DFT results

Calculations on CrRu [Pm-3m] with r2SCAN yield a density of states within about 0.4 eV of the Fermi level of 1.267 states/eV per atom, a spin polarisation near the Fermi level of 84.47 % and a largest spin moment on one atom of 2.608 μB.
Calculations on a V<sub>Pd</sub><sup>0</sup> center (site 4 of 5) in tetragonal ScPd<sub>14</sub>Zn [P4/mmm] (32-site supercell, all Δμ = 0 relative to the elemental phases) with r2SCAN yield a defect formation energy of 1.19 eV.
With PET-OMAD-S (machine-learned potential), we obtain for a neutral In-on-Sb antisite in Ti4InSbN2 [P-6m2] (32-atom cell, from the pure elements) a defect formation energy of -0.24 eV.
With PBEsol, we obtain for an O<sub>i</sub><sup>0</sup> center in orthorhombic SrN<sub>6</sub> [Fddd] (N-rich case, periodic cell with 56 atoms) a defect formation energy of 0.66 eV.
Calculations on a free-standing 2D crystal of rhombohedral BSe [R-3m] (1-layer-thick film) with rev-vdW-DF2 yield an ionization potential of 5.96 eV.
With HSEsol, we obtain for a cubic Ra<sub>2</sub>Sn(1 1 1) slab [Fm-3m] (4.9 Å thin film) (remark: doubtful: it includes the strain energy of another functional's geometry) a surface energy of 0.31 J/m².
Calculations on a V<sub>Pd</sub><sup>0</sup> center (site 2 of 4) in monoclinic Y<sub>3</sub>Pd<sub>8</sub>Cu [Cm] (calculated in a cell of 36 atoms) with r2SCAN+SOC yield a density of states within about 0.4 eV of the Fermi level of 0.451 states/eV per atom.
With HSE12, we obtain for a tetragonal MgSc<sub>4</sub>Ag(1 1 0) slab [P4/mmm] (9.2 Å thin film) a work function of 2.95 eV.
With HSE06, we obtain for a tetragonal Zr<sub>4</sub>Ag<sub>3</sub>(1 0 0) slab [I4/mmm] (8.4 Å thin film) a work function of 3.31 eV.
Calculations on BaCa2MgSnSiO8 [P3] with MACE-MPA-0 (machine-learned potential) yield an energy of formation of -2.74 eV per atom.
With r2SCAN+D3(BJ), we obtain for rhombohedral SrTl<sub>2</sub>O<sub>2</sub> [R-3m] a lattice constant a of 3.603 Å and a lattice constant c of 27.58 Å.
Calculations on a Cd<sub>Sb</sub> center in rhombohedral SbSnPS<sub>6</sub> [R3] (1 in every 4 substituted) with LDA yield a calculated gap between filled and empty levels of 0.000 eV.
With MACE-MPA-0 (machine-learned potential), we obtain for trigonal Y<sub>2</sub>Pd<sub>6</sub>In [P-3m1] an elastic constant C44 of 9.48 GPa and a Poisson's ratio (Hill average) of 0.411.
Calculations on rhombohedral SrHfO<sub>3</sub> [R-3] with DD-RSH-CAM yield a calculated widest gap near the Fermi level of 7.661 eV and a calculated gap between filled and empty levels of 7.661 eV. Experiment gives SrHfO3 (cubic perovskite, Pm-3m) a band gap of 6.1 eV.
Calculations on a Ti<sub>Cr</sub> center in a sheet of CrI<sub>3</sub> (1 in every 8 substituted) with HSE06 yield an electron affinity of 4.41 eV.
With r2SCAN+D4, we obtain for an Al<sub>As</sub><sup>0</sup> center (next to 3 Al and 1 Ga) in monoclinic Ga<sub>3</sub>Al<sub>2</sub>P<sub>2</sub>As<sub>3</sub> [Cm] (30-site supercell, all Δμ = 0 relative to the elemental phases) a defect formation energy of 4.01 eV.